Simulation summary

Si3Ge (P-4m2) with Mn on 6.25% of the Ge sites (7.5×10²⁰ cm⁻³) (ordered alloy, periodic array of neutral dopants, at the undoped r2SCAN lattice, no spin-orbit coupling) was studied in DFT-r2SCAN (remark: not checked against measurements; the valence band edge is ill-defined), where its computed mean energy of the majority-spin Mn d level in the gap above the valence band edge equals 0.38 eV, its computed bottom of the Mn d level in the majority-spin channel within the bandgap, relative to the valence band maximum equals 0.18 eV, its computed upper edge of the majority-spin Mn d in-gap level relative to the VBM equals 0.70 eV, its occupancy of the majority-spin Mn d-like gap state equals 3.0 % and its Mn weight of the majority-spin Mn d level in the band gap equals 28 %.